{"formula": "Sn2Zn", "sg": "Fm-3m, No. 225", "case": "neutral H interstitial, 24 atoms/cell", "xc": "PBEsol", "remark": "doubtful", "average DOS within approximately ±0.4 eV of the Fermi level [states/eV per atom]": 0.391}
{"formula": "TiCoScSi2", "sg": "C2/m, No. 12", "xc": "HSE06", "average DOS within approximately ±0.4 eV of the Fermi level [states/eV per atom]": 0.359}
{"formula": "ZnSc2La", "sg": "P4/mmm, No. 123", "case": "neutral Zn vacancy, 32 atoms/cell", "xc": "PBEsol", "average DOS within approximately ±0.4 eV of the Fermi level [states/eV per atom]": 1.288}
{"formula": "SnW2Te4Se2", "case": "2D form", "xc": "r²SCAN", "remark": "doubtful", "average DOS within approximately ±0.4 eV of the Fermi level [states/eV per atom]": 0.359}
{"formula": "Ti2HfCr3N6", "sg": "P3m1, No. 156", "xc": "HSE06", "average DOS within approximately ±0.4 eV of the Fermi level [states/eV per atom]": 0.190, "spin polarization near E_F [%]": -6.07, "maximum local spin moment [μ_B]": 2.616}
{"formula": "PdTi4S8", "sg": "C2/m, No. 12", "case": "Br dopant on a S site (site 1 of 3), 1 of 16 replaced", "xc": "HSE06", "average DOS within approximately ±0.4 eV of the Fermi level [states/eV per atom]": 0.280}
{"formula": "1T-silicon ditelluride", "sg": "P-3m1, No. 164", "case": "Ir dopant on a Si site, 1 of 9 replaced", "xc": "r2SCAN+rVV10", "average DOS within approximately ±0.4 eV of the Fermi level [states/eV per atom]": 0.356}
{"formula": "Hf2V3Rh", "sg": "R-3m", "case": "neutral Rh-on-Hf antisite, 24-atom cell", "xc": "LAK", "average DOS within approximately ±0.4 eV of the Fermi level [states/eV per atom]": 0.928}